Calculations on AlN (Fm-3m) with PBE0@PBE yield a calculated E_gap of 6.4 eV. In the lab, AlN (wurtzite, P63mc) shows a band gap of 6.2 eV (300 K, direct).